Simulation summary

Sn_{Hf} in monoclinic HfO2 (charge state 0) was studied in r²SCAN (remark: such values missed their lab check, which had only other elements), where its ΔEB(Hf 4f) w.r.t. perfect bulk (initial-state approx., 1 atom, 3.3 Å from defect center) equals -0.04 eV, its initial-state Hf 4f core-level binding-energy shift relative to the perfect crystal, averaged over 3 atoms 3.4 Å from the defect center equals 0.00 eV, its initial-state Hf 4f core-level binding-energy shift relative to the perfect crystal (single atom 3.5 Å from the defect center, lower value of the 2 inequivalent sites at that distance) equals -0.09 eV, its initial-state Hf 4f core-level binding energy shift relative to the pristine crystal for an atom 3.5 Å from the defect center (higher value of 2 inequivalent site types at that distance) equals -0.03 eV and its ΔEB(Hf 4f) w.r.t. perfect bulk (initial-state approx., 1 atom, 3.6 Å from defect center) equals -0.07 eV.